First-principles data

At the transition-state theory with Eckart tunneling on r²SCAN-D4//ωB97X-D3(BJ) level, the oxidative addition reaction CoH(PF$_{3}$)$_{3}$ + CH$_{4}$ → CoH$_{2}$(CH$_{3}$)(PF$_{3}$)$_{3}$ in the gas phase (remark: the same calculation in ωB97M-V missed its lab check on rates; may be far slower at low pressure) shows a common logarithm of the high-pressure limiting rate coefficient in cm³ molecule⁻¹ s⁻¹ at 100 °C of -16.5, a common logarithm of the high-pressure limiting rate coefficient in cm³ molecule⁻¹ s⁻¹ at 200 °C of -15.8, a common logarithm of the high-pressure limiting rate coefficient in cm³ molecule⁻¹ s⁻¹ at 300 °C of -15.3 and a common logarithm of the high-pressure limiting rate coefficient in cm³ molecule⁻¹ s⁻¹ at 400 °C of -15.0.
According to transition-state theory with Eckart tunneling on ωB97M-V//ωB97X-D3(BJ), the protolytic ligand exchange Al(CH$_{3}$CH(CH$_{3}$)O)(CH$_{3}$)(NH$_{2}$) + NH$_{3}$ → Al(CH$_{3}$CH(CH$_{3}$)O)(NH$_{2}$)$_{2}$ + CH$_{4}$ in the gas phase (remark: this method missed its lab check on rates) has a common logarithm of the high-pressure limiting rate coefficient in cm³ molecule⁻¹ s⁻¹ at 100 °C of -19.0, a common logarithm of the high-pressure limiting rate coefficient in cm³ molecule⁻¹ s⁻¹ at 200 °C of -17.9, a common logarithm of the high-pressure limiting rate coefficient in cm³ molecule⁻¹ s⁻¹ at 300 °C of -17.1 and a common logarithm of the high-pressure limiting rate coefficient in cm³ molecule⁻¹ s⁻¹ at 400 °C of -16.5.
At the transition-state theory with Eckart tunneling on ωB97M-V//ωB97X-D3(BJ) level, the gas-phase ligand exchange Pt(CH3)2(cod) + SiCl4 → Pt(CH3)(cod)Cl + SiCl3CH3 (cod: 1,5-cyclooctadiene) (remark: not checked against measurements; part of the path wasn't followed, so the barrier may be higher) shows a common logarithm of the high-pressure limiting rate coefficient in cm³ molecule⁻¹ s⁻¹ at 100 °C of -32.8, a common logarithm of the high-pressure limiting rate coefficient in cm³ molecule⁻¹ s⁻¹ at 200 °C of -29.2, a common logarithm of the high-pressure limiting rate coefficient in cm³ molecule⁻¹ s⁻¹ at 300 °C of -26.9 and a common logarithm of the high-pressure limiting rate coefficient in cm³ molecule⁻¹ s⁻¹ at 400 °C of -25.2.
According to transition-state theory with Eckart tunneling on PBE0-D3(BJ)//ωB97X-D3(BJ), the exchange reaction ReF$_{6}$(g) + AlH(CH$_{3}$)$_{2}$(g) → ReHF$_{5}$(g) + Al(CH$_{3}$)$_{2}$F(g) (remark: not checked against measurements; overstated, as the saddle lies below the reactants; strong spin-orbit coupling is left out) has a common logarithm of the high-pressure limiting rate coefficient in cm³ molecule⁻¹ s⁻¹ at 100 °C of -14.2, a common logarithm of the high-pressure limiting rate coefficient in cm³ molecule⁻¹ s⁻¹ at 200 °C of -14.3, a common logarithm of the high-pressure limiting rate coefficient in cm³ molecule⁻¹ s⁻¹ at 300 °C of -14.4 and a common logarithm of the high-pressure limiting rate coefficient in cm³ molecule⁻¹ s⁻¹ at 400 °C of -14.4.
According to transition-state theory with Eckart tunneling on PBE0-D3(BJ)//ωB97X-D3(BJ), the gas-phase silylation Mo(CH2CHCH2)Cp(CO)2 + SiH2Cl2 → Mo(SiHCl2)Cp(CO)2 + CH3CHCH2 (remark: not checked against measurements; part of the path wasn't followed, so the barrier may be higher) has a common logarithm of the high-pressure limiting rate coefficient in cm³ molecule⁻¹ s⁻¹ at 100 °C of -26.4, a common logarithm of the high-pressure limiting rate coefficient in cm³ molecule⁻¹ s⁻¹ at 200 °C of -23.9, a common logarithm of the high-pressure limiting rate coefficient in cm³ molecule⁻¹ s⁻¹ at 300 °C of -22.3 and a common logarithm of the high-pressure limiting rate coefficient in cm³ molecule⁻¹ s⁻¹ at 400 °C of -21.1.
At the transition-state theory with Eckart tunneling on ωB97M-V//ωB97X-D3(BJ) level, the gas-phase protolysis AlH(CH3)2 + CH3SH → AlH(CH3S)(CH3) + CH4 (remark: this method missed its lab check on rates) shows a common logarithm of the high-pressure limiting rate coefficient in cm³ molecule⁻¹ s⁻¹ at 100 °C of -17.4, a common logarithm of the high-pressure limiting rate coefficient in cm³ molecule⁻¹ s⁻¹ at 200 °C of -16.8, a common logarithm of the high-pressure limiting rate coefficient in cm³ molecule⁻¹ s⁻¹ at 300 °C of -16.4 and a common logarithm of the high-pressure limiting rate coefficient in cm³ molecule⁻¹ s⁻¹ at 400 °C of -16.0.
According to transition-state theory with Eckart tunneling on PW6B95-D3(BJ)//ωB97X-D3(BJ), the gas-phase reaction SiCl$_{4}$ + CH$_{3}$C(O)OH → SiCl$_{3}$OC(CH$_{3}$)(O) + HCl (remark: the same calculation in ωB97M-V missed its lab check on rates; part of the path wasn't followed, so the barrier may be higher) has a common logarithm of the high-pressure limiting rate coefficient in cm³ molecule⁻¹ s⁻¹ at 100 °C of -23.5, a common logarithm of the high-pressure limiting rate coefficient in cm³ molecule⁻¹ s⁻¹ at 200 °C of -21.7, a common logarithm of the high-pressure limiting rate coefficient in cm³ molecule⁻¹ s⁻¹ at 300 °C of -20.5 and a common logarithm of the high-pressure limiting rate coefficient in cm³ molecule⁻¹ s⁻¹ at 400 °C of -19.6.
At the transition-state theory with Eckart tunneling on ωB97M-V//ωB97X-D3(BJ) level, the gas-phase ligand exchange GaF3 + Si(CH3)3(N(CH3)2) → Ga(N(CH3)2)F2 + SiF(CH3)3 (remark: not checked against measurements; overstated, as the saddle lies below the reactants) shows a common logarithm of the high-pressure limiting rate coefficient in cm³ molecule⁻¹ s⁻¹ at 100 °C of -9.5, a common logarithm of the high-pressure limiting rate coefficient in cm³ molecule⁻¹ s⁻¹ at 200 °C of -9.5, a common logarithm of the high-pressure limiting rate coefficient in cm³ molecule⁻¹ s⁻¹ at 300 °C of -9.9 and a common logarithm of the high-pressure limiting rate coefficient in cm³ molecule⁻¹ s⁻¹ at 400 °C of -10.7.